Calculated properties

Formula & System & Theory & Remark & Adsorption energy E_ads (negative = exothermic) [eV] \\
\hline
H₂O adsorbed on an α-cristobalite SiO₂(101) slab carrying 4.9 NH₂ per nm² & adsorbed as the whole molecule, 0.61 per square nanometre & rev-vdW-DF2//r²SCAN+rVV10 & not checked against measurements; the surface is metastable, as it has a lower form & -0.50 \\